According to r²SCAN, Cs2RbBiF6 in P21/c, no. 14 has a net spin moment of 0.00 μB/atom.